Compound & Space group & Case & Functional & Remark & Result \\
\hline
alpha-Al2O3 & - & defect pair of F replacing O and an O-site vacancy (FO–VO), charge 0, spin 1/2, about C1 symmetry, nucleus: O with 4 Al at 1.84 to 1.98 Å, 3.79 Å from the atom with the most spin & PBEsol on HSE06 geometries & - & ¹⁷O A_iso -32.1 MHz; electron–nuclear dipolar coupling constant T for ¹⁷O (A∥ = A_iso + 2T) -2.75 MHz; C_Q(¹⁷O) 2.29 MHz; N↑ − N↓ in the atom's Voronoi cell 0.021 electrons \\
non-crystalline InGaZnO4 & - & O atom (neighbours Zn at 1.86 Å (which has 3 O), Ga at 1.87 Å (4 O), Ga at 1.91 Å (4 O); 2.46 Å from the defect) at an O vacancy (charge 0; the missing O was bonded to 2 Ga and 2 Zn; nearest metals Ga at 1.4 Å, Zn at 1.6 Å, Zn at 2.3 Å, Ga at 2.4 Å and Zn at 3.5 Å) & LAK on r2SCAN geometries & such values missed their lab check; a learned potential made the glass & oxygen-17 quadrupolar coupling C_Q 4.71 MHz; asymmetry η_Q of the quadrupole coupling tensor 0.11 \\
rutile TiO2 & - & (111) film clamped to the lattice of RhO2, space group C2/m, the ideal rutile cell's axes a ≤ b, single domain at 0 K and fixed strain & r2SCAN+rVV10 with PBEsol's Born charges and ε∞ & this method missed its lab check; its symmetry isn't settled; undoped rutile TiO2 comes out much too soft & isotropic average of the static dielectric tensor 227; static dielectric constant ε_s normal to the film plane 279; static dielectric constant ε_0 in the a direction 151; static dielectric constant along b 151; c-axis static dielectric constant 378 \\
zinc-blende InP & F-43m & P on In's site, charge 0 & r²SCAN & - & q_Bader(In) averaged over 3 atoms 4.7 Å from the defect center 0.80 e \\
pseudomorphic Ni film on TiN(111), with the next N layer fully replaced by O & - & - & GGA-PBEsol & the same calculation in r2SCAN+rVV10 missed its lab check on wetting; an idealized termination & ΔE per atom for adding monolayer 1 from unstrained bulk metal (< 0 for wetting) 2.02 eV; energy per atom to add ML 2, referenced to strain-free bulk metal 0.29 eV; energy per atom to add ML 3, referenced to strain-free bulk metal 0.60 eV; difference in surface energy between the 1 ML-covered and clean substrate, film atoms referenced to the bulk metal 4.20 J/m^2; per-atom atomization energy of the first adsorbed monolayer, to free atoms and the bare substrate 3.44 eV \\
gas-phase reaction Al(CH3CH2CH2CH2)(CH3)2 → Al(CH3) + CH3CH2CH2CH2CH3 & - & - & RPBE//PBE0-D3(BJ) & not checked against measurements & reaction enthalpy Δ_rH at T = 298 K 111.5 kJ/mol \\
aqueous cleavage of the Si-H bond of Si(AsH2)(SiH3)(OH)-H (a cluster model of silicon with arsenic) by HF2⁻ & - & 3 extra explicit H2O, [etchant] = 1 M, associative pathway & ωB97M-V/C-PCM//B3LYP-D4 & this method missed its lab check; the change with temperature is unreliable & log10 of the pseudo-first-order Eyring rate constant per bond in s⁻¹ at 80 °C and 1 mol/L etchant 3.0 \\
Tc–In pair (neutral atoms, isolated) & - & lowest state found, head-on (180° c.m. scattering), c.m. energies & scalar-relativistic MP2 & not checked against measurements & internuclear separation at closest approach for E = 1000 eV 0.701 angstrom; internuclear separation at closest approach for E = 3000 eV 0.502 angstrom \\
Mo6AgSe8 & No. 148 & after r2SCAN structural relaxation & PBEsol + Boltzmann transport with a constant mean free path & the same calculation in r2SCAN missed its lab check & apparent carrier concentration from the magnitude of the mean Hall coefficient at 295 K 1.55 ×10²² cm⁻³; Hall mobility at 295 K normalized to a 1 nm mean free path 1.08 cm2/V·s \\
dissociation step SiF2CH3(a) → CH3(a) + SiF2(a) on the Si-terminated C49-TiSi2(021) slab (bulk cell with a < c < b) & - & - & r2SCAN+rVV10//rev-vdW-DF2 & the same calculation in rev-vdW-DF2 missed its lab check & activation energy from the adsorbed reactant 1.29 eV \\
solid Mo(C5H4tBu)2(S2) & - & molecular crystal, space group P21/c, 4 formula units per primitive cell & rev-vdW-DF2 & this method missed its lab check on differences between like compounds; this functional's sublimation energies depend on the pseudopotentials & static sublimation energy without vibrational contributions 144.1 kJ/mol; sublimation enthalpy at 298 K from the static energy with a −2RT correction 139.2 kJ/mol; cohesive energy of the crystal relative to unrelaxed molecules 149.7 kJ/mol; molecular relaxation energy (gas-phase minimum minus isolated molecule at its crystal geometry) -5.5 kJ/mol \\
vapor-phase conversion of WO2Cl2 and SiH3 into WO2Cl and SiH3Cl by an abstraction mechanism & - & - & r2SCAN-D4//ωB97X-D3(BJ) & the same calculation in ωB97M-V missed its lab check on transition metals' reaction enthalpies; strong spin-orbit coupling is left out & enthalpy change of the reaction at 298 K 10.3 kJ/mol \\
monolayer GaSe-type AlS on a polar monolayer of CuInP2S6 & - & √3×√3 on 1×1 cells, rotated by 30°, the polar layer strained to fit, the polar layer's dipole away from GaSe-type AlS, which lies on its side without the Cu & optB86b-vdW & not checked against measurements & interlayer binding energy E_b 19.57 meV Å⁻²; interlayer gap Δz between the interfacial atomic planes 3.170 angstrom; step in the planar-averaged electrostatic potential, upper vacuum minus lower -0.404 V \\
elementary step CH3O* → CH3* + O* on Si-terminated MoSi2(10-11) (hexagonal phase) & - & - & optB88-vdW//rev-vdW-DF2 & not checked against measurements & reaction energy at infinite separation of the adsorbed species -0.83 eV \\
the reaction SiHI* → SiI* + H* on Si-terminated NiSi2(111) & - & - & rev-vdW-DF2 & not checked against measurements & reaction energy at infinite separation of the adsorbed species -0.21 eV \\
aqueous cleavage of the Si-N bond of Si(NHSiH3)3-NH2 (a cluster model of silicon nitride) by water (helped by acetic acid) & - & 3 extra explicit H2O, [etchant] = 1 M, associative pathway & ωB97M-V/SMD//B3LYP-D4 & this method missed its lab check & G_rel of the reactant complex (RC) at 25 °C, with the infinitely separated reactants set to zero -4.1 kJ/mol; Gibbs free energy of the first transition state (Si-O bond formation) relative to the separated reactants at 25 °C 35.2 kJ/mol; ΔG(INT1, adduct) at 25 °C relative to separated reactants 20.5 kJ/mol; G(INT2, adduct) − G(separated reactants) at 25 °C 13.1 kJ/mol; Gibbs free energy of the product complex relative to the separated reactants at 25 °C -55.7 kJ/mol \\
non-crystalline Ga2O3 & - & O atom (bonded to 3 Ga; 2.55 Å from the defect) at an O vacancy (charge +2; the missing O was bonded to 4 Ga; nearest metals Ga at 1.9 Å, Ga at 2.1 Å, Ga at 2.4 Å, Ga at 2.6 Å and Ga at 3.1 Å) & HSE06 on r2SCAN geometries & such values missed their lab check; a learned potential made the glass & oxygen-17 quadrupolar coupling C_Q 6.62 MHz \\
the reaction Al(CH3CH(CH2)CH3)(iPr-amd)* → Al(CH3CH(CH2)CH3)* + iPr-amd* on Al-terminated θ-CuAl2(001) & - & iPr-amd: N,N'-diisopropylacetamidinate & harmonic transition-state theory on rev-vdW-DF2 & this method missed its lab check on barriers; the saddle has no imaginary mode on a rigid slab; DFT didn't follow the whole path & log10 of the forward rate coefficient in s⁻¹ at 200 °C 2.0; log10 of the forward rate coefficient in s⁻¹ at 300 °C 4.0; log10 of the forward rate coefficient in s⁻¹ at 400 °C 5.4; log10 k_b (s⁻¹ per site, unit coverages) at 300 °C 3.5 \\
α-cristobalite SiO2(101) with 4.9 single Si-OH groups per nm² & - & reaction O-TaCl4* + AlMe3 → O-TaMeCl3* + AlMe2Cl (ligand swap with a co-reactant; following O-H* + TaCl5 → O-TaCl4* + HCl; the grafted Ta is bonded to one O and one OH of the surface), surface cell area 1.63 nm² & rev-vdW-DF2//r2SCAN+rVV10 & not checked against measurements & activation barrier relative to the adsorbed state 0.30 eV; apparent barrier referenced to separated reactants -0.60 eV; reverse activation energy from the adsorbed products 0.73 eV; ΔE‡_overall, largest rise from any state to a subsequent one, desorption step included 1.19 eV \\
pre-reactive complex for gas-phase ligand exchange between Co(CH2CHCH2)(CO)3 and BH3 to form CoH(CO)3 and BH2CH2CHCH2 & - & spin multiplicity 1 & PBE0-D3(BJ)//ωB97X-D3(BJ) & not checked against measurements & ΔH_298 with respect to the isolated reactants -69.6 kJ/mol \\
O vacancy in amorphous In–Ga–Zn–O with a cation ratio In:Ga:Zn of 4:1:1 & - & simulation cell of 174 atoms, sample ID 5, Fermi level at the conduction band bottom, energies vs. ½O2 & HSE06 (relaxed in HSE06) & a learned potential made the glass; not checked against measurements; the highest saddle's energy is only estimated; a lower path may be missing & formation plus migration energy for long-range diffusion, from the lowest-energy site, charge state +2 3.29 eV \\
Cl⁺ fragment ion production via e⁻ + Sc(SiH3)Cl2 → Sc(SiH3)Cl + Cl⁺ + 2e⁻ in the gas phase & - & - & ωB97M-V//ωB97X-D3(BJ) & not checked against measurements & thermochemical threshold E_th(0 K) 18.10 eV \\
an adatom of F on free-standing monolayer h-BN & - & - & r2SCAN+rVV10 & depends on the cell's size; such values missed their lab check & (0/+1) CTL above the VBM -0.49 eV; defect level ε(+1/0) with respect to the vacuum level -6.53 eV \\
NH2/NH-terminated β-Si3N4(0001) (6.0 and 6.0 nm⁻², respectively) & - & etch step (*N)2(*NH)Si(NH2) + HF(g) → (*N)2(*NH)SiF + NH3(g) (HF replacing NH2, with a neighbouring group of the surface as the proton's relay), surface unit cell of 1.50 nm² & r2SCAN+rVV10 & not checked against measurements & initial-state adsorption energy E_ads (negative values indicate binding) -0.80 eV; reaction energy ΔE = E(separated products) − E(separated reactants) -1.02 eV; reaction energy to the adsorbed products, referenced to the separated reactants, excluding desorption -1.43 eV; energy to desorb the gaseous product 0.41 eV \\
the Σ21 (541)[-111] symmetric tilt grain boundary in bcc Fe & - & - & RPBE & the same calculation in r2SCAN missed its lab check & GB energy 1.400 J/m^2 \\
wurtzite AlN & No. 186 & defect pair of Si replacing Al and an Al-site vacancy (SiAl–VAl), charge -2, atom: N with 1 Si at 1.68 Å and 2 Al at 1.83 to 1.84 Å, 1.7 Å from the defect & r2SCAN ΔSCF & such values missed their lab check & N 1s XPS chemical shift relative to the defect-free host -1.59 eV; initial-state component of the nitrogen 1s XPS chemical shift, referenced to the defect-free host -1.61 eV; final-state relaxation contribution to the N 1s BE shift from the perfect-lattice value 0.02 eV \\
α-GaN & - & defect pair of the H interstitial and a N interstitial (H_i–N_i), charge-state-specific ground-state geometry & HSE & not checked against measurements & P_min (q = 0), lowest principal value of the elastic dipole tensor P_ij (P > 0 for expansion) 12.1 eV; P_2 (q = 0), elastic dipole tensor eigenvalue with P_1 ≤ P_2 ≤ P_3 (positive for expansion) 13.5 eV; P_1 in the 0 charge state (elastic dipole principal values ordered P_1 ≥ P_2 ≥ P_3, positive for dilatation of the crystal) 25.0 eV \\
free-standing (101) slab of tetragonal (P42/nmc) HfO2 with 6 cation layers & - & indexed on a 3.6 × 3.6 × 5.2 Å cell, bare, doped with 1 Ce for Hf per 45 Å² cell, dopants in the outermost cation layer & PBEsol on r2SCAN+rVV10 geometries & the same calculation in r2SCAN+rVV10 missed its lab check; the doped film is only metastable & segregation energy from the film's middle (negative if favorable) -1.088 eV per Ce \\
gas-phase reaction Pt(acac)2 → Pt(acac)(CH3) + CH3C(O)CHCO & - & acac: acetylacetonate & optB88-vdW//PBE0-D3(BJ) & not checked against measurements & reaction enthalpy Δ_rH at T = 298 K 292.6 kJ/mol \\
clean (100) surface of TiN & - & reaction MoCp2H2 → MoH2(C5H5)* + C5H5* (MoCp2H2 = bis(cyclopentadienyl)dihydridomolybdenum) at a full inhibitor layer of bis(dimethylamino)dimethylsilane (bound by SiMe2(NMe2)2 → SiC4H12N* + C2H6N*; 1.1 per nm²), less one molecule per cell,, surface cell area 1.78 nm², p = 10 Pa & transition-state theory on optB88-vdW//r2SCAN+rVV10 & not checked against measurements; a spectator ligand has slipped on or left its metal; an unconfirmed saddle; its electronic state is in doubt; with estimated vibrations & log10 of the net turnover frequency in s⁻¹ at 150 °C, neglecting competing reactions -5.2; log10 of the net turnover frequency in s⁻¹ at 250 °C, neglecting competing reactions -1.7; log10 of the net turnover frequency in s⁻¹ at 350 °C, neglecting competing reactions 0.6 \\
an isolated pair of neutral Mg and Co atoms & - & lowest electronic state found, relative to the separate atoms & scalar-relativistic CCSD(T) & not checked against measurements; less sure, as one determinant describes the pair poorly & interatomic potential energy U(r) at r = 1.1 Å 33.47 eV; interatomic potential energy U(r) at r = 1.5 Å 7.015 eV \\
gaseous MoF(OH) & - & name: fluoro(hydroxo)molybdenum & r2SCAN-D4//ωB97X-D3(BJ) & not checked against measurements; a ground state's spin is unsure & EA_ad 0.90 eV; vertical detachment energy of the anion 1.54 eV \\